{"compound": "Au₃Al₅", "space_group": "Pmmm, no. 47", "method": "HSE06 hybrid DFT", "theoretical band gap E_g [eV]": 0.00}
{"compound": "Sc₆In₂CN", "space_group": "P4/mmm, no. 123", "method": "SevenNet-0 (machine-learned potential)", "volume [Å³/atom]": 18.4}
{"compound": "In₃Ga₄Sb₃As₄", "space_group": "R3m, no. 160", "system": "-2% biaxial strain in the (10-10) plane", "method": "PET-MAD-S 1.6 (machine-learned potential)", "volume [Å³/atom]": 27.1}
{"compound": "TiNi₂Si₆", "space_group": "P3̄m1, no. 164", "method": "DFT-LDA", "remark": "doubtful: it includes the strain energy of another functional's geometry", "formation enthalpy [eV/atom]": -0.41}
{"compound": "CoNi2InSb", "space_group": "P-6m2", "system": "+0.75% uniaxial strain along [1-100]", "method": "MACE-MPA-0 (machine-learned potential)", "E_strain [meV/atom]": 0.330, "tension-positive uniaxial stress [GPa]": 0.888}
{"compound": "RaSr₄O₅", "space_group": "C2/m, no. 12", "method": "DFT (PBEsol)", "formation enthalpy [eV/atom]": -2.71}
{"compound": "Na2LaInSe4", "space_group": "P2/m", "method": "r2SCAN-L", "volume [Å³/atom]": 26.2}
{"compound": "Sr₂Ag₂SeTeF₂", "space_group": "Cm, no. 8", "method": "DFT (PBEsol)", "polycrystalline longitudinal sound velocity [km/s]": 3.741, "polycrystalline transverse sound velocity [km/s]": 1.971, "Θ_D (elastic) [K]": 239.1}
{"compound": "InAl7As7P", "space_group": "Cm", "system": "at 4 GPa", "method": "PET-MAD-S 1.6 (machine-learned potential)", "volume [Å³/atom]": 22.0}
{"compound": "NaInBi", "space_group": "P1", "method": "r2SCAN meta-GGA", "theoretical band gap E_g [eV]": 0.00}
{"compound": "Sc3As2Se", "space_group": "P63/mmc", "system": "+1.5% uniaxial strain along [0001]", "method": "vdW-DF-cx", "density of electronic states g(E) within roughly 0.4 eV on either side of the Fermi level [states/eV per atom]": 0.334}
{"compound": "KAgCl3", "space_group": "R-3c", "system": "+0.8% biaxial strain in the (0001) plane", "method": "r2SCAN meta-GGA", "unit-cell parameter a [Å]": 7.217, "length of lattice vector c [Å]": 17.10, "density ρ [g/cm³]": 3.272, "mean nearest-neighbour (NN) spacing [Å]": 2.693, "distance from silver to the closest atom in its first coordination shell [Å]": 2.545, "maximum first-shell Ag–neighbour separation r_max [Å]": 2.545}
{"compound": "antiperovskite Sr₃SnO", "method": "HSE12s", "volume [Å³/atom]": 27.2}
{"compound": "CSe2", "space_group": "Pbcn", "system": "at 4 GPa", "method": "r2SCAN+rVV10", "density ρ [g/cm³]": 4.168, "mean nearest-neighbour (NN) spacing [Å]": 1.688, "d_min(C–any atom) [Å]": 1.688}
{"compound": "AgIn₅", "space_group": "Cmmm, no. 65", "method": "DFT (PBEsol)", "volume [Å³/atom]": 23.6}
{"compound": "MnCN₂ (manganese carbodiimide)", "space_group": "P6₃/mmc, no. 194", "method": "DFT-LDA", "remark": "not the ground state; doubtful: it includes the strain energy of another functional's geometry", "formation enthalpy [eV/atom]": 0.02}
{"compound": "GeH₃Cl (chlorogermane)", "space_group": "Cmc2₁, no. 36", "system": "+1% biaxial strain in the (001) plane", "method": "HSE06+D3", "remark": "doubtful", "harmonic mean of the directional hole effective masses [m_0]": 1.569}
{"compound": "RuO₂ (ruthenium dioxide)", "space_group": "P4₂/mnm, no. 136", "method": "PBEsol+SOC", "density of electronic states g(E) within roughly 0.2 eV on either side of the Fermi level [states/eV per atom]": 0.596}
{"compound": "NbMo5N3", "space_group": "P3m1", "method": "DFT (PBEsol)", "volume [Å³/atom]": 12.0}
{"compound": "C₅H₆IN₃O₂", "space_group": "P2₁2₁2₁, no. 19", "method": "HSE06+D3(BJ)", "electron band mass [m_0]": 4.77}
{"compound": "Ti5In2N3", "space_group": "R-3m", "method": "DFT (PBEsol)", "volume [Å³/atom]": 13.1}
{"compound": "TiMnFe₂Ir₂Al₂", "space_group": "Fmm2, no. 42", "method": "PBEsol+DMFT", "highest long-lived on-site d-electron moment in the paramagnetic (PM) phase [μB]": 3.072, "maximum equal-time d-shell moment [μB]": 3.339}
{"compound": "Ag2YGaGeO6", "space_group": "C2", "method": "r2SCAN meta-GGA", "mean distance between the yttrium site and the 6 closest atoms [Å]": 2.249}
{"compound": "Mg₃Zn₃S₂Se₄", "space_group": "P3m1, no. 156", "method": "DFT (PBEsol)", "volume [Å³/atom]": 23.1}